Calculated properties

At the ωB97M-V/C-PCM//B3LYP-D4 level, the reaction S(O)2(OH)(OOH) + GeH(OH)2(SiH3) → H2SO4 + GeH(OH)2(OSiH3) in aqueous solution (purely implicit solvation in pure water, undissociated molecules at 1 M) (remark: checked against only a few measurements) shows a Gibbs energy of reaction at 25 °C of -475.2 kJ/mol.
According to ωB97M-V/C-PCM//B3LYP-D4, the aqueous reaction HF + H12OSi6 (SMILES O[SiH]1[SiH2][SiH2][SiH2][SiH2][SiH2]1) → SiHF(OH)(SiH2SiH2SiH2SiH2SiH3) (purely implicit solvation in pure water, undissociated molecules at 1 M) (remark: checked against only a few measurements) has a Gibbs energy of reaction at 25 °C of -108.6 kJ/mol.
According to ωB97M-V/SMD//B3LYP-D4, the aqueous reaction Br2 + Al(OH)2(PH2)(H2O) → PH2Br + AlBr(OH)2(H2O) (undissociated molecules at 1 mol/L in pure water, no explicit solvent) (remark: checked against only a few measurements) has a Gibbs energy of reaction at 25 °C of -247.2 kJ/mol and an electronic energy of reaction of -246.8 kJ/mol.
At the DLPNO-CCSD(T)/CBS//B3LYP-D4 plus ωB97M-V/SMD solvation level, the reaction SiF3(NHBH2) + H2O → BH2(NH2) + SiF3(OH) in aqueous solution (purely implicit solvation in pure water, undissociated molecules at 1 M) (remark: checked against only a few measurements) shows a Gibbs energy of reaction at 25 °C of -54.7 kJ/mol.
At the ωB97M-V/C-PCM//B3LYP-D4 level, the reaction H3PO4 + GeF3(NH2) → NH3 + P(O)(OH)2(OGeF3) in aqueous solution (purely implicit solvation in pure water, undissociated molecules at 1 M) (remark: checked against only a few measurements) shows a Gibbs energy of reaction at 25 °C of 20.7 kJ/mol.
According to ωB97M-V/C-PCM//B3LYP-D4, the aqueous reaction CH3C(O)OOH + SiH2(OH)(GeH3) → CH3COOH + SiH(OH)2(GeH3) (undissociated molecules at 1 mol/L in pure water, no explicit solvent) (remark: checked against only a few measurements) has a Gibbs energy of reaction at 25 °C of -436.4 kJ/mol.
According to ωB97M-V/C-PCM//B3LYP-D4, the reaction H2O2 + Hf(OH)3(NHHfF3) → HfF3(OOH) + Hf(OH)3(NH2) in aqueous solution (purely implicit solvation in pure water, undissociated molecules at 1 M) (remark: checked against only a few measurements) has a Gibbs energy of reaction at 25 °C of -59.2 kJ/mol.
According to PBE0-D3(BJ)/SMD//B3LYP-D4, the aqueous reaction H15FSi10 (SMILES F[SiH]1[SiH]2[SiH2][SiH]3[SiH2][SiH]([SiH2]2)[SiH2][SiH]1[SiH2]3) + HOCl → HCl + H15FOSi10 (SMILES F[SiH]1O[SiH]2[SiH2][SiH]3[SiH2][SiH]([SiH2]2)[SiH2][SiH]1[SiH2]3) (purely implicit solvation in pure water, undissociated molecules at 1 M) (remark: checked against only a few measurements) has a Gibbs energy of reaction at 25 °C of -390.7 kJ/mol.
According to DLPNO-CCSD(T)/CBS//B3LYP-D4 plus ωB97M-V/SMD solvation, the aqueous reaction S(O)2(OH)(OOH) + SiF2(OH)(CH2SiH3) → H2SO4 + SiF2(OH)(OCH2SiH3) (undissociated molecules at 1 mol/L in pure water, no explicit solvent) (remark: checked against only a few measurements) has a Gibbs energy of reaction at 25 °C of -325.9 kJ/mol.
At the r2SCAN-D4/SMD//B3LYP-D4 level, the solution reaction HF + Si(OH)3(Si(GeH3)3) → SiF(OH)3 + SiH(GeH3)3 (solvent: water) (purely implicit solvation in pure water, undissociated molecules at 1 M) (remark: checked against only a few measurements; the continuum hydrates HF too weakly) shows a Gibbs energy of reaction at 25 °C of -146.4 kJ/mol.
At the ωB97M-V/C-PCM//B3LYP-D4 level, the aqueous reaction H2O + SiH2(OH)(GeH3) → SiH(OH)2(GeH3) + H2 (undissociated molecules at 1 mol/L in pure water, no explicit solvent) (remark: checked against only a few measurements) shows a Gibbs energy of reaction at 25 °C of -87.4 kJ/mol.
According to ωB97M-V/C-PCM//B3LYP-D4, the reaction Br2 + Zn(OH)(TeH)(H2O)2 → TeHBr + ZnBr(OH)(H2O)2 in aqueous solution (purely implicit solvation in pure water, undissociated molecules at 1 M) (remark: checked against only a few measurements) has a Gibbs energy of reaction at 25 °C of -156.0 kJ/mol.